DFT results

Q: What does r²SCAN give for a Ni atom occupying a Ga lattice site (Ni_Ga) in zinc-blende GaP [F-43m, cubic]?
A: The distance from the Ni atom to its nearest neighbour, P (charge -3) is 2.15 Å and the displacement of the Ni atom from the lattice site (charge -3) is 0.02 Å.